formula & symmetry & case & functional & result \\
\hline
Li$_{9}$NTe$_{3}$ & Pm$\bar{3}$m, no. 221 & - & PET-MAD-S 1.6 (machine-learned potential) & formation energy -0.9 eV per atom \\
TiSnSSe$_{3}$ & Cm, no. 8 & +1% biaxial strain in the (100) plane & r2SCAN+D3(BJ) & lattice constant a 13.59 Å; lattice constant b 3.663 Å; lattice constant c 6.550 Å; density 5.032 g/cm³; mean distance to the nearest neighbour 2.558 Å; shortest distance from Ti to its first shell of neighbours 2.416 Å \\
CeIrGa$_{3}$ & I4mm, no. 107 & - & r2SCAN meta-GGA & calculated band gap 0.0 eV \\
Cd2Hg2SSe3 & R3m & - & BEEF-vdW & volume 30 Å³ per atom \\